We ran r²SCAN on Mn2RhAu in Pmmm and found that its Mn 3d PDOS at E_F (states/eV/Mn atom) is 0.066, its Rh 4d PDOS at E_F (states/eV/Rh atom) is 0.12 and its Au 5d PDOS at E_F (states/eV/Au atom) is 0.019.

When Ti3Co2In in P4/mmm is calculated with r²SCAN, the Ti 3d PDOS at E_F (states/eV/Ti atom) is 0.71, the Co 3d PDOS at E_F (states/eV/Co atom) is 0.23, the In 5s PDOS at E_F (states/eV/In atom) is 0.015 and the In 5p PDOS at E_F (states/eV/In atom) is 0.17.

When Dy5Bi3 in Pnma is calculated with r2SCAN+rVV10, the Dy 5d PDOS at E_F (states/eV/Dy atom) is 0.94, the Bi 6s PDOS at E_F (states/eV/Bi atom) is 0.007 and the Bi 6p PDOS at E_F (states/eV/Bi atom) is 0.097.

We ran r²SCAN on Ni2PtGe4 in R-3m and found that its Ni 3d PDOS at E_F (states/eV/Ni atom) is 0.31, its Pt 5d PDOS at E_F (states/eV/Pt atom) is 0.21, its Ge 4s PDOS at E_F (states/eV/Ge atom) is 0.062 and its Ge 4p PDOS at E_F (states/eV/Ge atom) is 0.24.

When Sr2Mg2In3 in Cmcm is calculated with r²SCAN, the Sr 4d PDOS at E_F (states/eV/Sr atom) is 0.57, the In 5s PDOS at E_F (states/eV/In atom) is 0.025 and the In 5p PDOS at E_F (states/eV/In atom) is 0.80.

We ran r²SCAN on RhAl4 in C2/c and found that its Rh 4d PDOS at E_F (states/eV/Rh atom) is 0.18 and its Al 3p PDOS at E_F (states/eV/Al atom) is 0.16.

When Sc3TiGa12 in P4/mmm is calculated with r²SCAN, the Sc 3d PDOS at E_F (states/eV/Sc atom) is 0.47, the Ti 3d PDOS at E_F (states/eV/Ti atom) is 0.97, the Ga 4s PDOS at E_F (states/eV/Ga atom) is 0.11 and the Ga 4p PDOS at E_F (states/eV/Ga atom) is 0.20.

We ran r²SCAN on Li2Mg2IrAuIn2 in P-4m2 and found that its Ir 5d PDOS at E_F (states/eV/Ir atom) is 0.67, its Au 5d PDOS at E_F (states/eV/Au atom) is 0.069, its In 5s PDOS at E_F (states/eV/In atom) is 0.060 and its In 5p PDOS at E_F (states/eV/In atom) is 0.64.